Crystal  Functional  Work of interfacial separation [J m⁻²]  Shortest interatomic distance across the interface [Å]  Interfacial dipole energy [eV]
F-43m ZnSe(110) on Fm-3m MgO(100), fit 2  r2SCAN+rVV10  0.265  3.09  0.317